Computed values

When Sc$_{8}$AsP$_{3}$Sb$_{4}$ in I4/mmm, No. 139 is calculated with HSE06, the atomic volume is 22 Å^3/atom.
We ran HSE06 on the (11$\bar{2}$0) face of AlNiPtCo in R3m, No. 160 (6.7 Å film) and found that its theoretical E$_{g}$ is 0.0 eV.
We ran PBEsol on a $\mathrm{V_{O}}^{×}$ center (3-fold site) in CoLiPO$_{4}$ in C2/c, No. 15 (42-atom cell) and found that its total spin moment m$_{s}$ of the cell is 18 μ_B and its largest atomic spin magnetic moment is 2.566 μ_B.
We ran HSE06 on a (10$\bar{1}$0) slab of Zn$_{6}$Pt$_{3}$Sr$_{2}$ (about 13 Å thick (on the ordered crystal's own axes), with Ag for the outermost Pt) and found that its mean density of states in a window of roughly ±0.2 eV centred on E$_{F}$ is 0.353 states/eV per atom.
We ran PBEsol on the (101) face of Nb$_{5}$Te$_{4}$ in I4/m, No. 87 (10.3 Å film) and found that its surface energy is 1.3 J/m².
We ran r2SCAN on a $\mathrm{H_{i}}^{×}$ center in RhNiF$_{6}$ in P312, No. 149 (24-atom cell) and found that its total spin moment m$_{s}$ of the cell is 8 μ_B and its largest atomic spin magnetic moment is 1.804 μ_B.
When the (11-20) surface of KScO2 in P63/mmc (4.8 Å film) is calculated with r2SCAN, the valence band maximum below the vacuum level is 3.6 eV.
When HgZn2Se2Te in P3m1 is calculated with HSE06, the theoretical lowest direct bandgap is 0.863 eV and the m$_{h}$* (harmonic average over directions) is 0.196 m0.